First-principles data

According to the study of a defect (r²SCAN+rVV10, against HSE06's band edges, with one trapped carrier's self-interaction removed), antimony on the tellurium site (SbTe) in tetragonal CdZnBe₂Te₄ (space group I4̄) has a defect formation energy (DFE) with EF at the center of the band gap, under defect-favoring growth conditions of 0.21 eV. At the the study of a defect (r²SCAN, against HSE06's band edges) level, Zn on Ga's site in Li3Ag2AuGa6O12 (space group C2/m) shows a defect formation energy (DFE) with EF at the center of the band gap, under defect-favoring growth conditions of -0.24 eV. According to the study of a defect (r²SCAN, against HSE06's band edges, with one trapped carrier's self-interaction removed), interstitial H in LiNbO3-type ZnTiO3 (space group R3c) has a defect formation energy (DFE) with EF at the center of the band gap, under defect-favoring growth conditions of 0.49 eV. According to the study of a defect (r²SCAN, against HSE06's band edges), N on O's site in KTl7U2O10 (space group Pm) has a defect formation energy (DFE) with EF at the center of the band gap, under defect-favoring growth conditions of 2.97 eV. According to the study of a defect (r²SCAN, against HSE06's band edges, with one trapped carrier's self-interaction removed), beryllium on the boron site (BeB) in trigonal BiSiBO₅ (space group P3₁) has a defect formation energy (DFE) with EF at the center of the band gap, under defect-favoring growth conditions of -0.20 eV. At the the study of a defect (r²SCAN, against HSE06's band edges) level, a hydrogen interstitial defect (Hᵢ) in rhombohedral Li₂Ca₂MgSn₂Te₆ (space group R3m) shows a defect formation energy (DFE) with EF at the center of the band gap, under defect-favoring growth conditions of 1.53 eV. At the the study of a defect (r²SCAN+rVV10, against HSE06's band edges) level, a hydrogen interstitial defect (Hᵢ) in triclinic TaTe₂Cl₆ (space group P1̄) shows a defect formation energy (DFE) with EF at the center of the band gap, under defect-favoring growth conditions of 0.17 eV. According to the study of a defect (r²SCAN+rVV10, against HSE06's band edges, with one trapped carrier's self-interaction removed), phosphorus on the sulfur site (PS) in orthorhombic Rb₃Li₂CuMg₂ZnTeS₅ (space group Imm2) has a defect formation energy (DFE) with EF at the center of the band gap, under defect-favoring growth conditions of 1.27 eV. According to the study of a defect (r²SCAN, against HSE06's band edges), a hydrogen interstitial defect (Hᵢ) in orthorhombic Cu₂ZnSiTe₄ (space group Pna2₁) has a defect formation energy (DFE) with EF at the center of the band gap, under defect-favoring growth conditions of 1.42 eV. According to the study of a defect (r²SCAN, against HSE06's band edges), Mg on Sc's site in AgScBr4 (space group Cmmm) has a defect formation energy (DFE) with EF at the center of the band gap, under defect-favoring growth conditions of -0.07 eV. According to the study of a defect (r²SCAN, against HSE06's band edges), a hydrogen interstitial defect (Hᵢ) in orthorhombic Cs₂CuBi (space group Cmcm) has a defect formation energy (DFE) with EF at the center of the band gap, under defect-favoring growth conditions of 1.02 eV. At the the study of a defect (r²SCAN+rVV10, against HSE06's band edges) level, antimony on the iodine site (SbI) in monoclinic Mg₂InGaI₆ (space group P2₁/m) shows a defect formation energy (DFE) with EF at the center of the band gap, under defect-favoring growth conditions of 1.98 eV. According to the study of a defect (r²SCAN, against HSE06's band edges, with one trapped carrier's self-interaction removed), silicon on the phosphorus site (SiP) in cristobalite-type phosphoryl nitride (space group I2₁2₁2₁) has a defect formation energy (DFE) with EF at the center of the band gap, under defect-favoring growth conditions of 2.21 eV. At the the study of a defect (r²SCAN, against HSE06's band edges) level, a hydrogen interstitial defect (Hᵢ) in monoclinic Cu₂HgZn₃Al₂Te₈ (space group C2) shows a defect formation energy (DFE) with EF at the center of the band gap, under defect-favoring growth conditions of 1.87 eV. According to the study of a defect (r²SCAN+rVV10, against HSE06's band edges, with one trapped carrier's self-interaction removed), sulfur on the chlorine site (SCl) in hexagonal Tl₄AlBr₃Cl₄ (space group P6₃) has a defect formation energy (DFE) with EF at the center of the band gap, under defect-favoring growth conditions of 0.41 eV. According to the study of a defect (r²SCAN+rVV10, against HSE06's band edges), zinc on the gallium site (ZnGa) in chalcopyrite silver gallium disulfide (space group I4̄2d) has a defect formation energy (DFE) with EF at the center of the band gap, under defect-favoring growth conditions of 0.11 eV. According to the study of a defect (r²SCAN+rVV10, against HSE06's band edges), a hydrogen interstitial defect (Hᵢ) in cubic SiTe₂ (silicon ditelluride) (space group I2₁3) has a defect formation energy (DFE) with EF at the center of the band gap, under defect-favoring growth conditions of 1.64 eV. According to the study of a defect (r²SCAN+rVV10, against HSE06's band edges), interstitial H in InSe (space group Pnnm) has a defect formation energy (DFE) with EF at the center of the band gap, under defect-favoring growth conditions of 1.46 eV. According to the study of a defect (r²SCAN+rVV10, against HSE06's band edges, with one trapped carrier's self-interaction removed), nitrogen on the selenium site (NSe) in monoclinic MgBe₄TeSe₄ (space group P2₁) has a defect formation energy (DFE) with EF at the center of the band gap, under defect-favoring growth conditions of 0.90 eV. At the the study of a defect (r²SCAN, against HSE06's band edges, with one trapped carrier's self-interaction removed) level, germanium on the arsenic site (GeAs) in tetragonal MgBeSi₂As₄ (space group I4̄) shows a defect formation energy (DFE) with EF at the center of the band gap, under defect-favoring growth conditions of 1.20 eV. According to the study of a defect (r²SCAN+rVV10, against HSE06's band edges), a hydrogen interstitial defect (Hᵢ) in tetragonal Hg₂GeSiAs₄ (space group I4̄) has a defect formation energy (DFE) with EF at the center of the band gap, under defect-favoring growth conditions of 1.11 eV. According to the study of a defect (r²SCAN, against HSE06's band edges), a ruthenium interstitial defect (Ruᵢ) in monoclinic ThMo₂O₈ (thorium molybdate) (space group P2₁/c) has a defect formation energy (DFE) with EF at the center of the band gap, under defect-favoring growth conditions of 1.45 eV and a Ru_i formation energy (EF at midgap, elemental Ru reference) of 1.45 eV. At the the study of a defect (r²SCAN, against HSE06's band edges) level, nitrogen on the oxygen site (NO) in tetragonal SrCu₂O₂ (space group I4₁/amd) shows a defect formation energy (DFE) with EF at the center of the band gap, under defect-favoring growth conditions of 3.10 eV. According to the study of a defect (r²SCAN+rVV10, against HSE06's band edges, with one trapped carrier's self-interaction removed), germanium on the arsenic site (GeAs) in orthorhombic B₅As₃S₃ (space group Pna2₁) has a defect formation energy (DFE) with EF at the center of the band gap, under defect-favoring growth conditions of 0.94 eV. At the the study of a defect (r²SCAN, against HSE06's band edges) level, O vacancy in Ba4V2O8Te (space group C2/m) shows a defect formation energy (DFE) with EF at the center of the band gap, under defect-favoring growth conditions of 0.57 eV. According to the study of a defect (r²SCAN, against HSE06's band edges), a hydrogen interstitial defect (Hᵢ) in rhombohedral YZnAsO (space group R3̄m) has a defect formation energy (DFE) with EF at the center of the band gap, under defect-favoring growth conditions of 0.40 eV. According to the study of a defect (r²SCAN+rVV10, against HSE06's band edges), antimony on the tellurium site (SbTe) in monoclinic Ag₂CdSiTe₃Se (space group Cm) has a defect formation energy (DFE) with EF at the center of the band gap, under defect-favoring growth conditions of 1.56 eV. According to the study of a defect (r²SCAN+rVV10, against HSE06's band edges), a hydrogen interstitial defect (Hᵢ) in monoclinic CuHg₂Be₂InTe₆ (space group C2) has a defect formation energy (DFE) with EF at the center of the band gap, under defect-favoring growth conditions of 1.70 eV. According to the study of a defect (r²SCAN, against HSE06's band edges), a hydrogen interstitial defect (Hᵢ) in half-Heusler TiPtSn has a defect formation energy (DFE) with EF at the center of the band gap, under defect-favoring growth conditions of 1.62 eV and a formation energy of interstitial H⁺ with the Fermi level at the valence band maximum of 0.97 eV. According to the study of a defect (r²SCAN+rVV10, against HSE06's band edges), silicon on the phosphorus site (SiP) in monoclinic In₂GaAlP₄ (space group Pc) has a defect formation energy (DFE) with EF at the center of the band gap, under defect-favoring growth conditions of 0.93 eV. According to the study of a defect (r²SCAN+rVV10, against HSE06's band edges), interstitial H in AgGaTe2 (space group I-42d) has a defect formation energy (DFE) with EF at the center of the band gap, under defect-favoring growth conditions of 1.90 eV. At the the study of a defect (r²SCAN, against HSE06's band edges) level, a hydrogen interstitial defect (Hᵢ) in cubic Cu₄TiTe₄ (space group P4̄3m) shows a defect formation energy (DFE) with EF at the center of the band gap, under defect-favoring growth conditions of 1.49 eV and an E_f(H_i⁺) at the VBM referenced to H₂(g) of 1.21 eV.